Simulation summary

| compound | system | theory | remark | principal value of A(⁵⁷Fe) closest to zero [MHz] | intermediate-magnitude eigenvalue of the iron-57 hyperfine A-tensor [MHz] | largest-magnitude principal component of A(⁵⁷Fe) [MHz] | core-polarization contribution to the ⁵⁷Fe isotropic hyperfine coupling constant [MHz] |
|---|---|---|---|---|---|---|---|
| hexagonal lanthanum oxide | Fe_{La}, charge +1, spin 3, about Cs symmetry, nucleus: Fe with 4 O at 1.90 to 1.92 Å, part of the defect and with the most spin | hybrid DFT (HSE06) | transition-metal guests' couplings missed their lab check; the orbital term is left out, and may be large | -13.8 | -13.8 | -13.9 | -23.5 |